{"compound": "ZrHf2Ba3O9", "space_group": "P-3m1", "system": "neutral Ba vacancy (V_Ba) (site 1 of 2), 45-atom host supercell", "method": "r2SCAN", "net spin moment of the cell [μB]": 2, "largest spin moment on one atom [μB]": 0.110}
{"compound": "MnCuSrSe3", "space_group": "Cmcm", "system": "neutral Se vacancy (V_Se) (3-fold site), 36-atom host supercell", "method": "HSEsol", "net spin moment of the cell [μB]": 26.02, "largest spin moment on one atom [μB]": 4.500}
{"compound": "aluminum vanadate", "space_group": "F-43m", "system": "Ge-for-Al substitution (Ge_Al), with 25% germanium", "method": "PBEsol", "net spin moment of the cell [μB]": 1, "largest spin moment on one atom [μB]": 0.175}
{"compound": "β-selenium dioxide", "system": "Ag-for-Se substitution (Ag_Se) (site 2 of 2), 1 of 8 replaced", "method": "rVV10", "remark": "doubtful", "net spin moment of the cell [μB]": 0.111, "largest spin moment on one atom [μB]": 0.048}
{"compound": "niobium pentoxide", "space_group": "P-1", "system": "Ni-for-Nb substitution (Ni_Nb), 1 of 8 replaced", "method": "r2SCAN", "net spin moment of the cell [μB]": 3, "largest spin moment on one atom [μB]": 1.164}
{"compound": "ordered In0.25Al0.75P", "space_group": "R3m", "system": "Ti-for-In substitution (Ti_In), 1 of 4 replaced", "method": "PBEsol+SOC", "net spin moment of the cell [μB]": 1.004, "largest spin moment on one atom [μB]": 0.689, "largest orbital moment on one atom, in size [μB]": 0.027}
{"compound": "BiNb2K3O9", "space_group": "P-3m1", "system": "neutral K vacancy (V_K) (site 1 of 2), 30-atom host supercell", "method": "r2SCAN", "net spin moment of the cell [μB]": 0.992, "largest spin moment on one atom [μB]": 0.098}
{"compound": "Ga3Al4N7", "space_group": "C2/m", "system": "neutral Al vacancy (site 1 of 2), 42-atom cell", "method": "r²SCAN+rVV10", "remark": "doubtful: the moment doesn't fit the electron count, so bands are partly filled on this k-mesh", "net spin moment of the cell [μB]": 2.822, "largest spin moment on one atom [μB]": 0.254}
{"compound": "Rb2ZnGe", "space_group": "Cmcm", "system": "neutral Zn-on-Ge antisite, 32-atom cell", "method": "PBEsol+D3(BJ)", "remark": "doubtful: the moment doesn't fit the electron count, so bands are partly filled on this k-mesh", "net spin moment of the cell [μB]": 1.214, "largest spin moment on one atom [μB]": 0.077}
{"compound": "HMnCl3", "system": "Cu-for-Mn substitution (Cu_Mn) in a sheet, 1 of 6 replaced", "method": "r2SCAN", "remark": "not the ground state", "net spin moment of the cell [μB]": 26, "largest spin moment on one atom [μB]": 4.552}
{"compound": "alpha-cristobalite germanium dioxide", "system": "Be-for-Ge substitution (Be_Ge), 1 of 8 replaced", "method": "r2SCAN", "net spin moment of the cell [μB]": 2, "largest spin moment on one atom [μB]": 0.442}
{"compound": "InHgTlCl6", "space_group": "P312", "system": "neutral Cl interstitial (Cl_i), 27-atom host supercell", "method": "mBJ", "net spin moment of the cell [μB]": 1, "largest spin moment on one atom [μB]": 0.661}